DFT results

Compound & Symmetry & System & Functional & Net spin on the atom (in its Voronoi cell) [electrons] \\
\hline
4H-SiC & P63mc & Be on Si's site next to Sc on Si's site, 4H polytype, charge -2, spin 1/2, on the hexagonal site of Si and the quasi-cubic site of Si, about Cs symmetry, nucleus: C with 2 Si at 1.83 Å, 1 Be at 1.88 Å and 1 Sc at 2.11 Å, with the most spin & r2SCAN on HSE06 geometries & 0.585 \\
diamond cubic Si & Fd-3m & Ga on Si's site next to Pt on Si's site, charge 0, spin 1/2, about Cs symmetry, nucleus: Si with 3 Si at 2.34 to 2.36 Å and 1 Pt at 2.35 Å, 2.35 Å from the atom with the most spin & PBEsol on HSE06 geometries & 0.161 \\